DFT results

(110) facet of ZnF₂, reaction Zn* + DME(g) → Zn(DME)* (DME = 1,2-dimethoxyethane) at a top Zn atom (originally bonded to 5 F), 1.65 nm^2 surface supercell by r²SCAN+rVV10 (remark: not checked against measurements) -> reaction energy of the ligand's uptake -2.07 eV
antipolar orthorhombic (Pbca) Hf0.5Zr0.5O2 with Na on 6.25% of the cation sites and compensating vacancies on 4.69% of the O sites, stress-free, one quasi-random Hf15Zr15Na2O61 cell by HSE06 on r²SCAN+rVV10 geometries (remark: not checked against measurements) -> computed band gap (counting any defect levels) 5.3 eV
interstitial H near the interface of pseudomorphic In0.5Ga0.5As on InP(001), 1.1 Å into the InP from interface 1, bonded to 1 P at charge +1, bonded to 2 In at charge -1, Fermi level at the VBM of In0.5Ga0.5As, against H2 molecules by r2SCAN meta-GGA (remark: one site in one model; its depth differs with its charge; not checked against measurements) -> formation energy (charge +1) 0.76 eV
bare amorphous Al2O3, surface Al atom (bonded to 5 O; 2.5 Å below the adsorbate-free surface's top heavy atom) beside reacted InMe3 (split into C2H6In (on O) and CH3 (on Al)), coverage 0.90 per nm² by PBEsol ΔSCF on r²SCAN+rVV10 geometries (remark: its lab check passed, but had no case like this; one small patch, and a learned potential made the glass; its calibration, in a metal, may not carry over; other products may be lower) -> core-level Al 2p3/2 binding energy (from the vacuum level of the adsorbate-free surface, calibrated to one measured line) 80.27 eV
perovskite SrHfO3 with 6 Sn for Hf in 8 formula units, one quasi-random cell, stress-free, space group P-1, pseudocubic axes a ≤ b ≤ c by DFT (PBEsol) (remark: the same calculation in PBEsol on the r2SCAN+rVV10 structure missed its lab check) -> optical permittivity along a 4.39, optical permittivity along b 4.42, optical permittivity along c 4.39
gas-phase abstraction Cu(CH3COCHCOCH3)2 + NH₂ → Cu(CH₃C(O)CHC(CH₂)O)(CH3COCHCOCH3) + NH₃, acac: acetylacetonate by ωB97X-D3(BJ) -> reaction entropy at 298 K and 1 bar 3.6 J/(mol K), zero-point contribution to the reaction enthalpy 5.2 kJ/mol
atomic Cl on Mo₃Si(110), Si termination, precovered by 17.7 Si per nm², cell cross-section 1.35 nm^2 by rev-vdW-DF2 (remark: the search may have missed a lower arrangement of the layer) -> net Bader charge on the adsorbate -0.73 e, work function change on adsorption 0.31 eV, highest harmonic wavenumber of the adsorbate 310 cm-1
hafnium silicate [I4₁/amd], Ti_Hf-V_O pair, charge -2, spin 1, about Cs symmetry, nucleus: O with 1 Si at 1.69 Å and 2 Hf at 2.14 to 2.22 Å, 3.97 Å from the atom with the most spin by HSE06 hybrid DFT -> principal ¹⁷O hyperfine value (smallest in size) 3.57 MHz, principal ¹⁷O hyperfine value (middle in size) 3.98 MHz, principal ¹⁷O hyperfine value (largest in size) 4.34 MHz, core-polarization part of the isotropic ¹⁷O hyperfine coupling -0.12 MHz
Rh(CH2CHCH2)2 adsorbed on Rh(111) precovered with 3.8 N per nm², 1.57 nm² cell by RPBE//rev-vdW-DF2 (remark: the same calculation in rev-vdW-DF2 missed its lab check on clean surfaces) -> formation energy (against Rh(s), CH4(g) and H2(g)) 7.42 eV
short-circuited TiN(111)/Al₀.₆₇Sc₀.₃₃N(0001)/TiN(111) capacitor with a wurtzite film and Ti-terminated electrodes, 8 cation planes thick, ordered alloy with zigzag chains of the rarer cation, rock-salt TiN strained to fit the film, abrupt single-domain model, polarized from bottom to top, with one added H atom in the layer of cation plane 5 from the bottom, one per 55 Å², neutral cell by LDA on r²SCAN+rVV10 geometries (remark: not checked against measurements; the electrode is strained by up to 5.6%) -> formation energy of the added H (relative to H2 at 0 K, uncorrected) 1.01 eV
hydroxylated α-cristobalite SiO₂(101) (single silanols, 4.9 OH/nm²), band of the rock of CH3 bonded to Si (mixed with the antisymmetric Si-C stretch of CH3 bonded to Si; the 3rd highest in wavenumber of 3 such; one mode per cell) at the reacting site after the step O-H* + SiMe3(OEt) → O-SiMe2(OEt)* + CH4, supercell cross-section 1.6 nm² by r²SCAN+rVV10 (remark: the product may have lower forms) -> share of the named motion in the band 58 %
H₂ on Si(111) whose top Si atoms each carry one Cl, molecularly adsorbed at 0.87 per nm² by r²SCAN+rVV10 -> deformation energy of the surface 0.00 eV, deformation energy of the adsorbate 0.00 eV, interaction energy of the deformed adsorbate and surface -0.03 eV, nonlocal dispersion term of the adsorption energy -0.02 eV, zero-point energy change on adsorption 0.03 eV, highest harmonic wavenumber of the adsorbate 4410 cm-1
the reaction Al(CH3)2Cl* → Al(CH3)Cl* + CH3* on Al-terminated γ-TiAl(110) precovered with 8.8 CH3 per nm², 1.37 nm² cell by harmonic transition-state theory on RPBE//rev-vdW-DF2 (remark: the layer has a lower arrangement that the search missed; the barrier may be too high, as the path starts above the reactants' lowest state; the saddle has no imaginary mode on a rigid slab; the surface itself rearranges; counts from the reactant's rearranged layer; the top may be too high, as its layer is in a higher form than the reactant's; the search may have missed a lower arrangement of the layer; may include a further rebuilding of the surface; the layer is metastable; any barrier to entering the layer is left out; DFT didn't follow the whole path; may be too fast, as any rise to the separated fragments isn't counted) -> log10 of the reaction probability per collision from the gas (300 °C, if the layer doesn't block it) -25.0
the reaction HCOOH* → CHOH* + O* on Ir(211) precovered with 1.8 CH2CHCH2 per nm², 1.09 nm² cell by harmonic transition-state theory on rev-vdW-DF2 (remark: this method missed its lab check on clean surfaces' barriers) -> log10 of the forward rate constant in s⁻¹ (200 °C) 5.0, log10 of the forward rate constant in s⁻¹ (300 °C) 6.3, log10 of the forward rate constant in s⁻¹ (400 °C) 7.2, log10 of the backward rate constant in s⁻¹ (300 °C, per site at unit coverages) 1.6
the reaction SiH4* → SiH3* + H* on Mo(321) precovered with 5.4 Si per nm², 1.11 nm² cell by optB88-vdW//rev-vdW-DF2 (remark: the same calculation in rev-vdW-DF2 missed its lab check on clean surfaces' barriers; an adsorbed state may be short-lived; it may split as it lands) -> activation barrier from the adsorbed reactant 0.01 eV
zirconium carbide [Fm3̄m], vacancy-mediated migration of Sb, substituting for C, as a complex with a vacant C site by RPBE on r²SCAN geometries (remark: the same calculation in r2SCAN missed its lab check) -> activation energy of diffusion at a fixed vacancy concentration 2.93 eV